Computed values

[PBEsol+DMFT at 600 K, paramagnetic] monoclinic CrKF₃: highest DMFT-calculated instantaneous local moment along the quantization axis = 3.96 Bohr magnetons, maximum persistent local magnetic moment along one axis in the paramagnetic state (DMFT) = 3.93 Bohr magnetons, E_g (DMFT, paramagnetic) = 3.2 eV
[r²SCAN] CaRh5P3 in Cmcm, (010) surface: surface energy σ = 1.46 J m⁻²
[HSE06] orthorhombic V₄CaO₆ in Cmcm: calculated smallest direct gap = 1.21 eV, density = 4.95 g/cm³, formation energy with respect to competing phases = 26 meV/atom
[HSE06] tetragonal La₂CaTe₄ in I-42d: calculated E_g = 1.83 eV
[HSE06 with spin-orbit coupling] triclinic Y₃Sr₂Ba₄Sb₃O₁₈ in P1: calculated E_g = 5.67 eV
[r²SCAN] monoclinic BeZnGe₂N₄ in Pc: density = 5.59 g/cm³, formation energy with respect to competing phases = 23 meV/atom, energy of cohesion = 4.55 eV per atom
[r²SCAN] cubic K₂SiH₆ in Fm-3m: H₂ release energy = 0.55 eV per molecule, relative mass loss Δm/m_0 for the first H₂ release step = 3.59 %
[r2SCAN+DMFT at 600 K with a fixed double counting, paramagnetic] tetragonal Pt₂NiTa in I4/mmm, double counting: fixed, bands: r2scan, kelvin: 600: charge gap of the paramagnetic DMFT solution = 0.0 eV, DMFT mass enhancement = 1.15, maximum persistent local magnetic moment along one axis in the paramagnetic state (DMFT) = 0.07 Bohr magnetons, highest DMFT-calculated instantaneous local moment along the quantization axis = 0.98 Bohr magnetons
[r²SCAN] orthorhombic WVHf in Imma: formation enthalpy = -0.10 eV per atom
[r²SCAN] Li6MgNi7O16 in P-1 (remark: the magnetic order is undecided): maximum local magnetic moment = 0.84 Bohr magnetons, magnetic polarization J = 0.00 T, energy change from FM to the most stable non-FM ordering = -1 meV per magnetic atom
[r2SCAN, harmonic] tetragonal Hf₃GeO₈ in I-42m: r2SCAN-calculated lowest optical vibrational frequency at Γ (minus sign for imaginary modes) = 89 1/cm, highest optical phonon frequency at the Gamma point calculated with r2SCAN without LO/TO splitting = 771 1/cm, lowest cell-doubling phonon frequency (r2SCAN, negative if imaginary) = 27 1/cm, frequency of the leading phonon instability in r²SCAN (negative, 0 if no mode is unstable) = 0 1/cm, highest r2SCAN phonon frequency = 805 1/cm, r²SCAN mean phonon frequency = 387 1/cm
[r2SCAN+rVV10] cubic BiTlNa₂ in Fm-3m: shear modulus of elasticity = 21 GPa, E = 50 GPa